Simulation summary

## Ru(0001) with adsorbed CH2CHCH2
r2SCAN+rVV10//rev-vdW-DF2 results
remark: the same calculation in rev-vdW-DF2 missed its lab check
E_f (vs. CH4(g), H2(g)): 1.69 eV

## CH3C(CH2)N(ads) on Al-terminated CuAl2(001), θ phase
optB88-vdW//rev-vdW-DF2 results
remark: the same calculation in rev-vdW-DF2 missed its lab check
formation energy relative to CH4(g), NH3(g) and H2(g): 1.60 eV

## Mo(111) with adsorbed Al(CH3)
RPBE//rev-vdW-DF2 results
remark: the same calculation in rev-vdW-DF2 missed its lab check
formation energy w.r.t. Al(s) + CH4(g) + H2(g): -0.68 eV

## CCCCC adsorbed on Ir(111)
RPBE//rev-vdW-DF2 results
remark: the same calculation in rev-vdW-DF2 missed its lab check
E_f (vs. CH4(g), H2(g)): 10.39 eV

## F on O's site in amorphous In-Ga-Zn oxide (In:Ga:Zn = 4:2:3), at an O site originally bonded to Ga at 1.83 Å, Zn at 2.03 Å, In at 2.18 Å, Fermi level at the conduction band minimum, against ½F2 and ½O2
HSE06 (relaxed in HSE06) results
remark: a learned potential made the glass; not checked against measurements; one site in one model
formation energy in charge state +1: -1.05 eV
formation energy in charge state -1: 1.03 eV

## SiClCH3/Mo3Si(110) (Si-terminated)
rev-vdW-DF2 results
remark: this method missed its lab check
E_form using CH4, SiH4, HCl and H2 gases as references: -1.60 eV

## interstitial O in a non-crystalline In-Ga-Zn mixed oxide (In:Ga:Zn = 4:1:1 by moles of metal), site that forms a peroxide in charge state 0, with one O bonded to Zn at 2.04 Å and In at 2.20 and 2.46 Å and the other to In at 2.10 and 2.35 Å, E_F at the CBM, referenced to ½O2
HISS results
remark: a learned potential made the glass; not checked against measurements, and a related check on crystals missed; a single hole may be bound too weakly; one site in one model
formation energy in charge state -1: 0.34 eV

## Ir(Me-amd)(CO) adsorbed on Al/Ir-terminated IrAl(110), Me-amd: N,N'-dimethylacetamidinate
r2SCAN+rVV10//rev-vdW-DF2 results
remark: the same calculation in rev-vdW-DF2 missed its lab check
ΔE_f (vs. Ir(s), CH4(g), NH3(g), H2O(g), H2(g)): 5.25 eV

## SiClF adsorbed on Si/Ti-terminated C54-TiSi2(131) (axes a < b < c)
RPBE//rev-vdW-DF2 results
remark: the same calculation in rev-vdW-DF2 missed its lab check; some starts fell apart, so it may be short-lived
E_form using HF, SiH4, HCl and H2 gases as references: -2.67 eV

## Cl at an interstitial site in amorphous InGaZnO4 formed by cooling at 3 K/ps, at a site where it rests at charge -1 as a chloride ion, with Cl bonded to Ga at 2.47 Å, In at 2.55 Å, Zn at 2.75 Å, Fermi level at the conduction band minimum, against ½Cl2
DD-PBE0 results
remark: a learned potential made the glass; not checked against measurements; one site in one model; includes a lasting rearrangement of the glass
formation energy in charge state -1: -1.12 eV

## Si vacancy near the heterointerface of Si0.75Ge0.25 coherently grown on Si(001), 3.4 Å into the Si from interface 1, at a site bonded to 4 Si, Fermi level at the VBM of Si0.75Ge0.25, against Si
HISS results
remark: one site in one model; a nearby site is lower; a lower state of another sort isn't counted; not checked against measurements
defect formation energy in charge state 0: 4.86 eV

## interstitial F in non-crystalline In2O3, fluoride site at q = -1, F–In bond lengths 2.11 and 2.28 Å, Fermi level at the CBM, referenced to ½F2
HSE06 (relaxed in HSE06) results
remark: a learned potential made the glass; not checked against measurements; one site in one model
formation energy in charge state -1: -2.32 eV

## Hf(NH2)I on the Hf/N-terminated (100) surface of HfN
RPBE//rev-vdW-DF2 results
remark: the same calculation in rev-vdW-DF2 missed its lab check; the program warned about an electronic state
formation energy taking Hf(s), HI(g), NH3(g) and H2(g) as the reference states: -2.36 eV

## cyclo[CH2CH2CH2CH2CH2CH] adsorbed on N/Ti-terminated TiN(100)
rev-vdW-DF2 results
remark: this method missed its lab check
E_f (vs. CH4(g), H2(g)): 4.17 eV

## CNH2 adsorbed on Al/Co-terminated CoAl(110)
r2SCAN+rVV10//rev-vdW-DF2 results
remark: the same calculation in rev-vdW-DF2 missed its lab check; the slab's lower magnetic state isn't used
formation energy relative to CH4(g), NH3(g) and H2(g): 0.68 eV

## Ta(HI)NI adsorbed on N-terminated ε-TaN(10-11)
optB88-vdW//rev-vdW-DF2 results
remark: the same calculation in rev-vdW-DF2 missed its lab check; some starts fell apart, so it may be short-lived
formation energy taking Ta(s), HI(g), NH3(g) and H2(g) as the reference states: -4.17 eV

## interstitial F in a non-crystalline In-Ga-Zn mixed oxide (In:Ga:Zn = 3:1:1 by moles of metal), site where it relaxes to a fluoride ion in the -1 charge state, F coordinated to Ga (2.13 Å) and In (2.13 Å), Fermi level at the CBM, relative to ½F2
HSE06 results
remark: a learned potential made the glass; not checked against measurements; one site in one model
formation energy in charge state -1: -2.41 eV

## Co(0001) with adsorbed PF2
optB88-vdW//rev-vdW-DF2 results
remark: the same calculation in rev-vdW-DF2 missed its lab check
formation energy relative to HF(g), PH3(g) and H2(g): -2.37 eV

## Pt(111) with adsorbed AlH2(N(CH3)3)
r2SCAN+rVV10//rev-vdW-DF2 results
remark: the same calculation in rev-vdW-DF2 missed its lab check; a pose with a barely broken bond is lower; some starts fell apart, so it may be short-lived
formation energy taking Al(s), CH4(g), NH3(g) and H2(g) as the reference states: 2.57 eV

## W(110) with adsorbed COH
RPBE//rev-vdW-DF2 results
remark: the same calculation in rev-vdW-DF2 missed its lab check
formation energy relative to CH4(g), H2O(g) and H2(g): 1.20 eV

## F_O defect in a-In-Ga-Zn-O with a cation ratio of In:Ga:Zn = 2:3:1, threefold O site in the pristine host with Ga at 1.83 Å and In at 2.01 and 2.33 Å, E_F = E_C, ½F2 and ½O2 as references
HSE06 (relaxed in HSE06) results
remark: a learned potential made the glass; not checked against measurements; one site in one model; the ion has left its site, so it's more like an interstitial near a neutral vacancy
formation energy in charge state -1: -0.66 eV

## CH3CH2CH on Al-terminated γ-TiAl(110)
optB88-vdW//rev-vdW-DF2 results
remark: the same calculation in rev-vdW-DF2 missed its lab check
E_f (vs. CH4(g), H2(g)): 1.84 eV

## CH3C(CH2)CH2 adsorbed on Al-terminated RuAl(100) precovered with 1.9 tmm per nm², 1.07 nm² cell, tmm: trimethylenemethane
optB88-vdW//rev-vdW-DF2 results
remark: the same calculation in rev-vdW-DF2 missed its lab check on clean surfaces
E_f (vs. CH4(g), H2(g)): 2.29 eV
change in adsorption energy relative to the clean surface (positive = weaker binding): -0.04 eV

## Rh(211) with adsorbed cyclo-CCCH2CH2CCHCH2CH
optB88-vdW//rev-vdW-DF2 results
remark: the same calculation in rev-vdW-DF2 missed its lab check
E_f (vs. CH4(g), H2(g)): 7.31 eV